DFT results

| crystal | space group | system | functional | remark | result |
|---|---|---|---|---|---|
| 1T-PdTe2 | - | ε_[0001] = -1.5%, uniaxial | LDA | - | density of states N(E) averaged over approximately EF ± 0.2 eV 0.478 states/eV per atom; average Fermi velocity 6.763 10⁵ m/s; ΔE vs. the undeformed cell 0.981 meV atom⁻¹; tension-positive uniaxial stress -0.892 GPa |
| IrCu2Ti | No. 25 | - | HSE06 | doubtful: it includes the strain energy of another functional's geometry | formation energy -0.36 eV/atom |
| TaScO4 | No. 65 | - | HSE06 | without LO-TO splitting | highest-frequency Γ mode without LO–TO splitting 835 1/cm |
| Hf2SiAs3 | No. 115 | - | SCAN | - | formation energy -0.77 eV/atom |
| Al3Ir2Rh | No. 123 | with the lattice vectors of RhNi2Al3 | PBEsol | - | ab-plane electron-phonon resistivity at 300 K 4.327 micro-ohm cm; phonon-limited resistivity along the c axis at 300 K 3.932 micro-ohm cm; electron-phonon interaction constant lambda 0.124; electron mean free path λ (300 K) 89.57 nm |
| Al3Ga5N7Sb | No. 156 | - | mBEEF | doubtful: it includes the strain energy of another functional's geometry | formation energy -0.74 eV/atom |
| HfZrMo4 | F-43m | - | mBEEF | - | formation energy -0.14 eV/atom |
| Ag2InGaSe2Te2 | C2 | - | HSE06 | - | calculated minimum vertical band gap 1.137 eV |